First-principles data

* M-O4SmTa: DFT (r2SCAN) highest zone-centre vibrational wavenumber excluding the longitudinal-optical (LO) shift 818 cm-1, wavenumber of the most intense Raman band in the 120–400 cm⁻¹ region 345 cm-1, Raman efficiency of the most intense line between 120 and 400 cm⁻¹ 166.1 10⁻⁹ per cm and steradian, area of the most intense Raman band in the 120–400 cm⁻¹ range as a percentage of the full-spectrum area 19 %, total Raman dS/dΩ (non-LO modes, 120–400 cm⁻¹) 405.3 10⁻⁹ per cm and steradian
* N3Tb4Y [R-3m, No. 166]: DFT (r2SCAN) highest zone-centre vibrational wavenumber excluding the longitudinal-optical (LO) shift 497 cm-1, lowest optical phonon frequency 26 cm-1, frequency of Y vibrating in phase with its periodic images 63 cm-1
* O2Se [Pna21, No. 33]: r2SCAN+rVV10 highest zone-centre vibrational wavenumber excluding the longitudinal-optical (LO) shift 987 cm-1, wavenumber of the most intense Raman band in the 700–1400 cm⁻¹ region 926 cm-1, Raman efficiency of the most intense line between 700 and 1400 cm⁻¹ 915.1 10⁻⁹ per cm and steradian, area of the most intense Raman band in the 700–1400 cm⁻¹ range as a percentage of the full-spectrum area 36 %, total Raman dS/dΩ (non-LO modes, 700–1400 cm⁻¹) 989.8 10⁻⁹ per cm and steradian
* Ga2Pb13Y5 [P4/mmm, No. 123]: DFT (r2SCAN) highest zone-centre vibrational wavenumber excluding the longitudinal-optical (LO) shift 157 cm-1, lowest optical phonon frequency 18 cm-1, frequency of Y vibrating in phase with its periodic images 103 cm-1